Simulation summary

WC run on hafnium digermanide [Cmcm] finished: calculated energy band gap = 0.00 eV; vs experiment: band gap = 0 eV (a metal, no gap)
r2SCAN meta-GGA run on V2TiSi2C5 [P3m1], -0.5% equibiaxial strain in (0001) finished: lattice parameter a = 3.135 Å, c-axis length = 13.22 Å, density ρ = 3.925 g/cc, mean NN distance = 1.909 Å, shortest C–neighbor distance in the first coordination shell = 1.860 Å, distance from carbon to the furthest atom in its first coordination sphere = 2.097 Å
DFT (PBEsol) run on Fe4Ni2ZnGa [P-4m2] finished: enthalpy of formation = -0.11 eV per atom
HSE06 hybrid DFT run on NaCaSbCl6 [P312] finished: average electron effective mass = 1.13 m0
r2SCAN meta-GGA run on La2CuIrAs2O2 [P-4m2] finished: N(E) within ~0.2 eV of EF = 0.402 states/eV per atom
r2SCAN meta-GGA run on TaW2N3 [R32] finished: N(E) within ~0.2 eV of EF = 0.456 states/eV per atom, Voigt–Reuss–Hill shear modulus = 199.5 GPa, E_VRH = 510.4 GPa, elastic constant C11 = 662.3 GPa, elastic constant C12 = 201.1 GPa, elastic constant C13 = 250.7 GPa
DFT (PBEsol) run on orthorhombic strontium molybdate(IV) finished: atomic volume = 12.3 Å3/atom
evGW+BSE run on RbIn3I4 [Cmmm] finished: refractive index n at 589 nm with electron-hole interaction = 2.465